Computed values

harmonic transition-state theory on r²SCAN+rVV10//rev-vdW-DF2 run on reaction H2O* + O* → 2 OH* on Al-terminated D023-ZrAl3(110) (remark: the same calculation in rev-vdW-DF2 missed its lab check on barriers; the barrier may be too low, as DFT didn't follow the whole path) finished: log10 of the forward rate constant in s⁻¹ at 200 °C, per site at unit coverages = 10.3, log10 of the forward rate constant in s⁻¹ at 300 °C, per site at unit coverages = 10.6, log10 of the forward rate constant in s⁻¹ at 400 °C, per site at unit coverages = 10.8, log10 of the reverse reaction rate per site in s⁻¹ at unit coverages and 300 °C = 2.6
HSE06 run on bixbyite In₂O₃, molybdenum atom occupying an indium lattice site (Mo_In), charge +1, spin 1, on the In site with 6 O at a mean 2.19 Å, about C2 symmetry, nucleus: In with 6 O at 2.11 to 2.24 Å, 3.85 Å from the atom with the most spin, mean of 2 alike finished: quadrupolar coupling constant C_Q of ¹¹⁵In = -140 MHz, η_Q = 0.17, N↑ − N↓ in the atom's Voronoi cell = 0.001 electrons, site-projected net spin of s character (PAW sphere) = 0.001 electrons
r²SCAN run on zinc blende GaP [F4̄3m, no. 216], palladium atom occupying a gallium lattice site (Pd_Ga), net spin 2 μB at charge +1 and 3 μB at charge 0 (remark: the spin is unsure; such energies were too low in their lab check) finished: vertical luminescence energy for conduction-band electron capture, initial defect charge +1 = 1.67 eV, E_opt (vertical), electron photoionization to the conduction band from charge 0 = 1.82 eV, optical ionization energy (vertical) for hole detrapping from charge +1 = 0.18 eV
r²SCAN+rVV10 run on SiO₂(101) (α-cristobalite, 4.9 single silanols/nm²), reaction O-TaCl4* + H2 → O-TaHCl3* + HCl (co-reactant's ligand exchange; following O-H* + TaCl5 → O-TaCl4* + HCl; the grafted Ta is bonded to one O and one OH of the surface), 1.63 nm² cell finished: highest occupied level of the slab relative to the vacuum level before the reaction = -7.97 eV, slab LUMO energy relative to vacuum before the reaction step = -4.62 eV, surface-normal dipole of the simulation cell at the TS minus that of the surface before reaction (positive outwards) = 0.39 e Å
r²SCAN+rVV10 run on amorphous phase of LaAlO₃, reaction La-O + CH3OH → La-OCH3 + H-O of one molecule with one La-O bond, at one 2.64 Å bond picked as typical, with the attacked La bonded to 7 O, and the leaving O to 2 Al and 1 La at angles of 92° and 113° to the bond (remark: this method missed its lab check on reaction energies; a learned potential made the glass; other bonds change too; the search is unsure in glasses with a metal; the attacked bond doesn't fully break) finished: ΔE_rxn (vs. free molecule + empty glass, negative = favourable) = 2.05 eV
HSE06 run on monoclinic ZrO2 [P21/c], Ni on Zr's site, charge -2, spin 1, about C1 symmetry, nucleus: O with 2 Zr at 1.97 to 2.09 Å and 1 Ni at 1.98 Å, 1.98 Å from the atom with the most spin finished: isotropic part of the ¹⁷O hyperfine tensor = -23.4 MHz, uniaxial hyperfine constant b of the oxygen-17 nucleus (A∥ = a + 2b) = -4.70 MHz, ¹⁷O NQCC = -1.01 MHz, η_Q = 0.42, N↑ − N↓ in the atom's Voronoi cell = 0.045 electrons, site-projected net spin of s character (PAW sphere) = 0.005 electrons
r²SCAN ΔSCF on r²SCAN+rVV10 geometries run on bare (010) surface of NiSi (space group Pnma, b < a and b < c), W atom (bonded to 4 N, and to Ni of the surface) of intact adsorbed W(NtBu)2(NMe2)2, coverage 0.44 per nm² (remark: its lab check passed, but had no case like this; the thin slab distorts; the surface is metastable, as it has a lower form; partly dissociated, with a bond stretched by over 18%; its calibration, in a metal, may not carry over; less sure for a transition metal in a compound) finished: binding energy of the W 4f7/2 photoemission line (zero at the Fermi level, calibrated using one measured line) = 32.49 eV
LAK on r²SCAN geometries run on amorphous In-Ga oxide (In:Ga = 3:1), O atom (bonded to 3 In and 1 Ga at 1.87 to 2.38 Å), defect-free, quenched sample 8 (remark: such values missed their lab check; a learned potential made the glass) finished: ¹⁷O C_Q = 4.17 MHz